Formula & Space group & System & experimental value & Method & Remark & Result \\
\hline
InCdRbI4Br2 & C2 & - & - & r2SCAN meta-GGA & - & Debye characteristic temperature from elastic data 100.1 K \\
Ba2As (110) surface & Fm-3m & 13.6-Å-thick slab & - & MACE-MPA-0 (machine-learned potential) & - & specific surface energy 0.3 J m⁻² \\
Cu2Sb-type manganese aluminum germanide & P4/nmm & - & saturation moment per atom 0.567 μB (Cu2Sb type, spontaneous moment) & r2SCAN meta-GGA & - & total magnetic moment per atom 0.8 μB/atom \\
Ni3In & Pm-3m & Mn substituting for Ni, 16.7% Mn & - & rMS-RPBEl & - & average DOS within approximately ±0.4 eV of the Fermi level 0.593 states/eV per atom; spin polarisation in the vicinity of the Fermi level -32.61 %; net μ_spin per cell 5.393 μB; maximum local spin moment 3.807 μB \\
SbAsSe4 & Cm & - & - & r2SCAN meta-GGA & doubtful: it includes the strain energy of another functional's geometry & ΔEf -0.1 eV per atom \\
CdCa2AsSb & Cmc21 & - & - & WC & - & hole conductivity effective mass (directional harmonic mean) 0.334 m_e \\
A15 Nb3Si & - & Cd_{Si}, site fraction 1/8 & - & mBEEF & - & average DOS within approximately ±0.4 eV of the Fermi level 1.036 states/eV per atom \\
SnV2 (110) surface & I4/mmm & 9.1-Å-thick slab & - & GGA-PBEsol & - & workfunction 4.5 eV \\